Simulation summary

* Sc2InAlN4 (P2/m), neutral missing In atom, 32-atom cell: r2SCAN mean outward shift of the defect site's first shell of neighbours 0.056 Å, largest shift of a host atom 0.123 Å
* WNbS2Se2 (P3m1), neutral S on the Se site (next to 3 Nb), 24-atom cell: PBE+D3(BJ) mean outward shift of the defect site's first shell of neighbours -0.034 Å, largest shift of a host atom 0.034 Å
* HfZrO4 (P2_1/m), neutral Hf on the Zr site, 24-atom cell: PBE mean outward shift of the defect site's first shell of neighbours -0.014 Å, largest shift of a host atom 0.016 Å
* hexagonal perovskite RbNiCl3, neutral missing Ni atom, 30-atom cell: PBEsol mean outward shift of the defect site's first shell of neighbours 0.207 Å, largest shift of a host atom 0.280 Å
* Nb2CN (P-3m1), neutral missing N atom, under +2% of biaxial strain in the (0001) plane, 36-atom cell: PBEsol mean outward shift of the defect site's first shell of neighbours 0.028 Å, largest shift of a host atom 0.105 Å
* NaLiS2 (P3m1), neutral S-on-Li antisite (site 2 of 4), 48-atom cell: PBE mean outward shift of the defect site's first shell of neighbours 0.182 Å, largest shift of a host atom 0.291 Å
* NbWSSe3 (Pmm2), neutral W-on-Nb antisite (next to 6 Se), 24-atom cell: r²SCAN+rVV10 mean outward shift of the defect site's first shell of neighbours -0.039 Å, largest shift of a host atom 0.066 Å
* W3MoSe8 (P-6m2), neutral missing Se atom (site 2 of 4), 36-atom cell: PBE+D3(BJ) mean outward shift of the defect site's first shell of neighbours -0.077 Å, largest shift of a host atom 0.087 Å
* AlGa3N4 (P3m1), neutral missing N atom (site 3 of 4), 32-atom cell: r2SCAN mean outward shift of the defect site's first shell of neighbours -0.066 Å, largest shift of a host atom 0.067 Å
* Hf2ZrTiN4 (C2/m), neutral Zr vacancy, 32-atom cell: r2SCAN mean outward shift of the defect site's first shell of neighbours 0.062 Å, largest shift of a host atom 0.155 Å
* Sn2SSe3 (P-1), neutral missing Se atom (site 3 of 3), 24-atom cell: PBE+D3(BJ) mean outward shift of the defect site's first shell of neighbours 0.019 Å, largest shift of a host atom 0.607 Å
* PdCd3 (Pm-3m), neutral Cd vacancy, 32-atom cell: PBEsol mean outward shift of the defect site's first shell of neighbours -0.056 Å, largest shift of a host atom 0.138 Å
* Mg3CdZn2Se6 (P3m1), neutral missing Se atom (site 2 of 6), 36-atom cell: r2SCAN mean outward shift of the defect site's first shell of neighbours -0.343 Å, largest shift of a host atom 0.656 Å
* CoNiSi4 (P4/mmm), neutral Ni-on-Co antisite, 24-atom cell: PBEsol mean outward shift of the defect site's first shell of neighbours 0.028 Å, largest shift of a host atom 0.028 Å
* W3MoS8 (Pmm2), neutral S on the W site (site 1 of 3), 24-atom cell: r²SCAN+D3(BJ) mean outward shift of the defect site's first shell of neighbours 0.025 Å, largest shift of a host atom 0.066 Å
* Sc2InAl2N5 (Cm), neutral In on the Al site (6-fold site), 30-atom cell: PBE mean outward shift of the defect site's first shell of neighbours 0.153 Å, largest shift of a host atom 0.376 Å
* WMoS4 (P-6m2), neutral S vacancy (next to 3 W), 24-atom cell: PBE+D3(BJ) mean outward shift of the defect site's first shell of neighbours -0.043 Å, largest shift of a host atom 0.051 Å
* calcite-type InBO3, neutral missing B atom, 40-atom cell: r2SCAN mean outward shift of the defect site's first shell of neighbours -0.050 Å, largest shift of a host atom 0.050 Å
* Al4PAsSb2 (P1), neutral missing Sb atom (site 2 of 2), 32-atom cell: PBEsol mean outward shift of the defect site's first shell of neighbours -0.274 Å, largest shift of a host atom 0.893 Å
* ScAlO3 (R3c), neutral missing Sc atom, 40-atom cell: PBEsol mean outward shift of the defect site's first shell of neighbours 0.179 Å, largest shift of a host atom 0.211 Å
* InGaP2 (P3m1), neutral In on the P site (next to 3 Ga and 1 In), 36-atom cell: r2SCAN mean outward shift of the defect site's first shell of neighbours 0.178 Å, largest shift of a host atom 0.203 Å
* In8Se5S3 (Pm), neutral missing Se atom (site 1 of 5), 32-atom cell: PBE+D3(BJ) mean outward shift of the defect site's first shell of neighbours -0.258 Å, largest shift of a host atom 0.299 Å
* FeNiP (P-62m), neutral missing Ni atom, 27-atom cell: PBEsol mean outward shift of the defect site's first shell of neighbours -0.111 Å, largest shift of a host atom 0.166 Å
* Ni3Fe (I4/mmm), neutral missing Ni atom (site 2 of 2), 32-atom cell: PBE mean outward shift of the defect site's first shell of neighbours -0.027 Å, largest shift of a host atom 0.045 Å